Simulation summary

Crystal; Space group; Method; Remark; ΔH_mix relative to In2PSb (P-4m2) and Ga2PSb (P-4m2) [meV atom⁻¹]
GaIn3P2Sb2; No. 42; DFT-PBE; doubtful: it includes the strain energy of another functional's geometry; 5.91